low-density a-InGaZnO4 model with ρ = 4.75 g·cm⁻³, O atom (bonded to 2 In and 1 Ga; 3.14 Å from the defect) at interstitial H (charge -1; as a hydroxyl; nearest metals Zn at 2.5 Å, In at 2.9 Å, Ga at 3.3 Å, Ga at 3.4 Å and Zn at 3.6 Å); r²SCAN (remark: not checked against measurements; a learned potential made the glass; it may ionize in a larger cell; metals trap two of the electrons, and in HSE06 such forms are almost never as stable as charge +1; without the cell's charged background, about 0.2 eV higher per unit of positive charge; with the core hole its sign may differ); initial-state O 1s core-level binding energy shift relative to the O average in the defect-free film -0.33 eV; O 1s BE shift (initial state only, same atom, defective minus pristine) -0.46 eV
amorphous In-Ga-Zn oxide (In:Ga:Zn = 2:1:1), O atom (bonded to 2 In and 1 Ga; 2.95 Å from the defect) at an O vacancy holding one H (charge +1; as H on metal; the missing O was bonded to 1 In, 1 Ga and 1 Zn; nearest metals Ga at 1.8 Å, In at 2.3 Å, Zn at 2.6 Å, Ga at 3.3 Å and Zn at 3.5 Å); r²SCAN (remark: not checked against measurements; a learned potential made the glass; without the cell's charged background, about 0.2 eV higher per unit of positive charge; with the core hole its sign may differ); initial-state O 1s core-level binding energy shift relative to the O average in the defect-free film 0.20 eV; O 1s BE shift (initial state only, same atom, defective minus pristine) 0.11 eV